## Te-substituted GaSb (F-43m, Sb-site dopant fraction 6.25%, dopant concentration 1.1×10²¹ cm⁻³), periodic array of neutral dopants, at the undoped r2SCAN+rVV10 lattice, no spin-orbit coupling
HSE06 on r²SCAN geometries results
remark: not checked against measurements
band velocity relative to the undoped band's (corrected for the array's band folding, at the Fermi surface): 0.98
spectral weight kept by the unfolded band (at the Fermi surface): 93 %
share of the band on Te (at the Fermi surface): 5.4 %
share of the band on the replaced atom before doping (at the Fermi surface): 3.3 %

## SnO2 (P42/mnm) with Pb on 2.08% of the Sn sites (5.7×10²⁰ cm⁻³), periodic array of neutral dopants, at the undoped r2SCAN lattice, no spin-orbit coupling
LAK on r²SCAN geometries results
remark: not checked against measurements
band velocity relative to the undoped band's (corrected for the array's band folding, conduction band, at the level that one electron per dopant would reach): 0.94
spectral weight kept by the unfolded band (conduction band, at the level that one electron per dopant would reach): 85 %
share of the band on Pb (conduction band, at the level that one electron per dopant would reach): 10 %
share of the band on the replaced atom before doping (conduction band, at the level that one electron per dopant would reach): 1.2 %

## BAs (F-43m) with S on 3.12% of the As sites (1.1×10²¹ cm⁻³), periodic array of neutral dopants, at the undoped r2SCAN lattice, no spin-orbit coupling
LAK on r²SCAN geometries results
remark: not checked against measurements
band velocity relative to the undoped band's (corrected for the array's band folding, at the Fermi surface): 0.92
spectral weight kept by the unfolded band (at the Fermi surface): 84 %
share of the band on S (at the Fermi surface): 8.6 %
share of the band on the replaced atom before doping (at the Fermi surface): 1.8 %

## Sn-substituted BAs (F-43m, B-site dopant fraction 3.12%, dopant concentration 1.1×10²¹ cm⁻³), periodic array of neutral dopants, at the undoped r2SCAN lattice, no spin-orbit coupling
LAK on r²SCAN geometries results
remark: not checked against measurements
band velocity relative to the undoped band's (corrected for the array's band folding, at the Fermi surface): 0.96
spectral weight kept by the unfolded band (at the Fermi surface): 80 %
share of the band on Sn (at the Fermi surface): 7.6 %
share of the band on the replaced atom before doping (at the Fermi surface): 1.4 %

## substitutionally I-doped w-CdSe (P6_3mc), I on 6.25% of the Se sites, 1.1×10²¹ cm⁻³, periodic array of neutral dopants, at the undoped r2SCAN+rVV10 lattice, no spin-orbit coupling
HSE06 on r²SCAN geometries results
remark: not checked against measurements
band velocity relative to the undoped band's (corrected for the array's band folding, at the Fermi surface): 1.01
spectral weight kept by the unfolded band (at the Fermi surface): 95 %
share of the band on I (at the Fermi surface): 2.5 %
share of the band on the replaced atom before doping (at the Fermi surface): 3.4 %